Calculated properties

PdScGe [P-62m], relaxed using the r2SCAN functional / r2SCAN + Boltzmann transport with a constant mean free path (remark: this method missed its lab check; the bands' parts of the mean Hall coefficient nearly cancel, so unequal scattering could change even its sign) / ordinary weak-field Hall coefficient at 295 K (negative if electron-like) (field along a) 0.572 ×10⁻¹⁰ m³/C / ordinary weak-field Hall coefficient at 295 K (negative if electron-like) (field along c) 0.405 ×10⁻¹⁰ m³/C / ordinary weak-field Hall coefficient at 295 K (negative if electron-like) (averaged over directions) 0.516 ×10⁻¹⁰ m³/C
thermal ALD of Ru on Ru(0001) from RuCp2, then CH3CH2I, then H2, doses: 10 Pa for 2 s then 100 Pa for 10 s then 100 Pa for 10 s, with 5 s purges / a mean-field microkinetic model on r2SCAN+rVV10//rev-vdW-DF2 (worse than guessing on published processes) (remark: this model missed its lab check; the model has no sink for the precursor's carbon, so any that stays limits growth; no growth of Ru, with solid C favoured; that may be false, as this functional puts deposition too far uphill) / net Ru growth per cycle (100 °C) 0.00 atoms/nm² / net Ru growth per cycle (200 °C) 0.00 atoms/nm² / net Ru growth per cycle (300 °C) 0.00 atoms/nm²